| Formula | Symmetry | Case | Theory | Remark | Result |
|---|---|---|---|---|---|
| combined attack of HF and H₃O⁺ on a Si(OH)₃-NHSi(CH₃)₃ cluster representing SiCN with Si–N bond rupture in aqueous medium | - | 3 further explicit waters, etchant at 1 mol/L, its parts already together, associative path | PBE0-D3(BJ)/SMD//B3LYP-D4 | this method missed its lab check; the change with temperature is unreliable; ωB97M-V's Si-N barriers are far below those from measured etch rates | log10 of the per-bond transition state theory rate in s⁻¹ at 80 °C with 1 M preformed etchant complex 7.9 |
| clean W(110) | - | surface W atom (bonded to H and 10 W; level with the adsorbate-free surface's top heavy atom) beside intact adsorbed SiMe3(NEt2), coverage 0.88 per nm² | RPBE ΔSCF on r²SCAN+rVV10 geometries | its lab check passed, but had no case like this | W 4f7/2 BE (vs. E_F, one-point calibration to experiment) 31.16 eV; W 4f7/2 core-level shift with respect to the substrate line -0.23 eV |
| Si-Ge bond breaking by H2O, with assistance from NH₃, in the water-solvated SiH(OH)₂-GeH₃ cluster model of SiGe | - | 3 further explicit waters, etchant at 1 mol/L, associative path | PBE0-D3(BJ)/SMD//B3LYP-D4 | this method missed its lab check; ωB97M-V's barriers for Ge and SiGe are far above those from measured etch rates | Gibbs free energy of activation ΔG‡ at 25 °C for the greatest climb from the reactants or any previously reached minimum 48.9 kJ mol⁻¹; log10 of the Eyring rate constant per bond (s⁻¹) at 25 °C and 1 M etchant 4.2 |
| RuSi | Pm3̄m, cubic | Li diffusing by the vacancy mechanism, on Ru's site, paired with a vacancy of Ru | RPBE on r²SCAN geometries | not checked against measurements | vacancy–solute binding energy, positive for attraction 0.09 eV |
| OH-terminated α-quartz SiO₂(0001) with 9.7 OH nm⁻² as geminal silanols | - | reacted Al(NMe2)3 (turned into C6H20AlN3 (with H2 from the slab, on O)), coverage 0.70 per nm² | r²SCAN on r²SCAN+rVV10 geometries | other products may be lower | vacuum level with the adsorbate relative to that of the adsorbate-free surface -1.52 eV |
| clean anatase TiO₂(101) surface | - | reaction ZnEt* → Zn* + Et* (further dissociation; following ZnEt2 → ZnEt* + Et*; the grafted Zn is bonded to two O of the surface), 1.16 nm² cell | HSE06-D3(BJ)//r²SCAN+rVV10 | not checked against measurements | Δ_rE 1.25 eV; E_rxn to the product, at the best site located 1.20 eV |
| hydrogen-passivated Si₀.₅Ge₀.₅(100)-2×1 surface (one H on each dimer atom) | - | surface Ge atom (bonded to H, Si and Ge, and to S of the adsorbate; 0.1 Å below the adsorbate-free surface's top heavy atom) beside reacted SF4 (split into F3S (on Ge) and F (on Si)), coverage 0.82 per nm² | r²SCAN on r²SCAN+rVV10 geometries | one random arrangement of the alloy; other products may be lower | ground-state Bader charge of Ge 0.50 e; q_Bader(Ge) with the core hole (hole charge included) 0.19 e |
| restructured, hydroxylated tetragonal-phase SrTiO₃(001) slab, SrO-terminated, with OH bridging pairs of Sr and lattice OH, 1.7 OH per square nanometre swapped for Br | - | 1.21 nm² cell | HSE06//r²SCAN+rVV10 | - | highest occupied state of the slab's upper half relative to the vacuum level -7.26 eV; lowest unoccupied eigenvalue of the upper half of the slab, aligned to the vacuum level -3.50 eV |
| CH₄/β-Si₃N₄(101̄0) with 4.5 NH₂ and 4.5 NH per nm² | - | coverage 0.76 per nm², intact | r²SCAN+rVV10 | - | slab deformation energy 0.00 eV; adsorbate strain energy (distortion/interaction analysis) 0.00 eV; ΔE_int of the deformed adsorbate and slab -0.20 eV; nonlocal correlation contribution to the adsorption energy (dispersion) -0.12 eV; change in zero-point energy upon adsorption 0.03 eV; largest harmonic wavenumber of the adsorbed species 3140 cm-1 |
| In-Ga-Zn oxide (amorphous, 2:1:3 metal atomic ratio) | - | O atom (bonded to 1 In and 3 Zn; 3.16 Å from the defect) at interstitial H (charge +1; as a hydroxyl; nearest metals Zn at 2.3 Å, Zn at 2.5 Å, Zn at 2.5 Å, Zn at 2.6 Å and Ga at 2.8 Å) | r2SCAN | not checked against measurements; a learned potential made the glass; without the cell's charged background, about 0.2 eV higher per unit of positive charge; with the core hole its sign may differ | ΔE_B(O 1s, initial state) with respect to the pristine-film O average -0.01 eV; change in the atom's initial-state O 1s binding energy on introducing the defect 0.06 eV |
| interfacial Zn in the Rh(111)/Ta-TaN(0001) coincidence interface (Ta-terminated TaN, WC structure type) | - | substituting on the most open Rh site, one solute atom per 1.00 nm², matched at 16:13 surface cells, rotated by 13.9°, TaN strained by 1.5% and 1.5% | r2SCAN | not checked against measurements; an idealized interface, with no sites tried inside the TaN | ΔE_seg (bulk Rh substitutional reference, negative = exothermic segregation) 0.41 eV |
| ZrHfO₄ | Pc, monoclinic | H-Al pair (Hᵢ–Al_Hf), polar orthorhombic phase, Hf and Zr in alternate (001) planes, charge -1, spin 1/2, about C1 symmetry | r²SCAN on HSE06 geometries | this charge is never the stable one | net spin magnetization summed over all Al sites 0.00 electrons; net spin magnetization summed over all H sites 0.00 electrons; net spin magnetization summed over all Hf sites 0.12 electrons; net spin magnetization summed over all O sites 0.29 electrons; net spin magnetization summed over all Zr sites 0.59 electrons |
| monoclinic (P21/c) HfO2 with Se on 1.56% of the anion sites | - | stress-free, Hf32O63Se cell | PBEsol | not checked against measurements | energy above the polar orthorhombic phase (Pca2_1) -64.8 meV per formula unit |
| amorphous oxide of Ga and Zn in the atomic ratio 1:1 | - | Ga atom (bonded to 4 O; 3.14 Å from the defect) at an O vacancy holding two H (charge 0; as two H on metals; the missing O was bonded to 2 Ga and 1 Zn; nearest metals Ga at 1.8 Å, Zn at 2.0 Å, Zn at 3.0 Å, Zn at 3.1 Å and Ga at 3.2 Å) | LAK on r²SCAN geometries | such values missed their lab check; a learned potential made the glass; includes a lasting rearrangement of the glass | C_Q (e²qQ/h) of ⁷¹Ga 18.1 MHz |
| HI* dissociation into H* and I* on Br-covered Mo(110) (6.2 Br atoms nm⁻²) | - | 1.12 nm² cell | rev-vdW-DF2 | this method missed its lab check on clean surfaces' barriers; any barrier to entering the layer is left out; the saddle is mainly another motion than the bond's breaking | transition-state energy referenced to the vapour-phase reactant -0.51 eV |
| 4H-SiC | - | Be-As pair (Be_Si–As_Si), 4H polytype, charge 0, spin 1/2, on the hexagonal site of Si and the quasi-cubic site of Si, about C1 symmetry, nucleus: Si with 4 C at 1.86 to 1.90 Å, 1.86 Å from the atom with the most spin, the 2nd highest in isotropic coupling's size of 3 such | PBEsol on HSE06 geometries | - | net spin within the atom's Voronoi cell 0.009 electrons |
| C_Si–F complex near the interface between SiO₂ and the polar faces of 4H-SiC | - | 5.8 Å into the 4H-SiC from interface 1, the Si face, (0001), of 4H-SiC against SiO2 | TASK | one site in one model; includes a wider rearrangement of the stack; the same calculation in HSE06 missed its lab check | thermodynamic transition level ε(+3/+1) relative to the 4H-SiC valence band maximum 0.66 eV |
| V_O–NH complex near the Al₂O₃/Si(001) interface | - | 0.2 Å into the amorphous Al2O3 from interface 1, the upper (001) face of Si against Al2O3 | r2SCAN | one site in one model; one charge is only metastable; the passivant doesn't stay bonded at the defect; its rebonding leaves an atom further out short of a bond; the same calculation in HSE06 missed its lab check | E(0/-1) − E_V, with E_V of Si 1.30 eV; E(0/-2) − E_V, with E_V of Si 1.19 eV; E(-1/-2) − E_V, with E_V of Si 1.07 eV |
| ScF₃(100), fivefold site | - | ligand transfer F* + AlCl(CH3)2 → Cl* + AlF(CH3)2, which hands Cl to a top Sc atom (originally bonded to 5 F; already with 2 Cl in place of as many F), 1.62 nm² cell | HSE06-D3(BJ)//r²SCAN+rVV10 | not checked against measurements; other bonds change too | energy change of reaction, separated reactants to products after desorption -0.32 eV; reaction energy to the adsorbed products, referenced to the separated reactants, excluding desorption -1.56 eV; desorption energy (E_des) of the gas-phase product 1.24 eV |
| wurtzite AlN | P6₃mc, hexagonal | Zn-Li pair (Zn_Al–Li_Al), in its lowest form at each charge | HSE06 | the spin is unsure; its two charges lie on unlike sites or axes; not checked against measurements | (0/-) level relative to the valence band maximum 0.91 eV; pressure coefficient of ε(0/-1) − E_V 0 meV/GPa; d[E_C − ε(0/-1)]/dP 44 meV/GPa |
| single platinum adatom on a pseudomorphic copper monolayer on platinum (111) | - | - | PBEsol | the same calculation in r2SCAN+rVV10 missed its lab check on metal adatoms; the added element's arrangement is assumed | adsorption energy relative to the free atom (negative = bound) -5.255 eV |
| ZB GaN containing 16.7% magnesium and 16.7% tin (cation basis) | - | stress-free, one quasi-random Ga32Mg8Sn8N48 cell | HSE06 on r²SCAN+rVV10 geometries | this method missed its lab check | theoretical band gap E_g (counting any defect levels) 2.21 eV |
| alpha-SnO | P4/nmm | Na on Sn's site | DD-RSH-CAM + a hydrogenic model with r²SCAN's band mass | an unsure finite-size correction; the host's gap may be too wide; this method missed its lab check | (0/-) level's depth below the conduction band minimum 0.45 eV |
| gas-phase protolysis Mo((CH3)3CN)2Cl2 + HCOOH → Mo((CH3)3CN)2(HCOO)Cl + HCl | - | - | ωB97X-D3(BJ) | - | d(Mo-Cl) for the reacting bond of reactant 1 2.29 Å; Mayer bond order in reactant 1 of the Mo–Cl bond involved in the reaction 0.93; q(Mo) (Hirshfeld, reactant 1) 0.70 e; length of the hydrogen–oxygen bond that reacts in the second reactant 0.97 Å; Mayer bond order (MBO) of the reactive H–O bond in the second reactant 0.95 |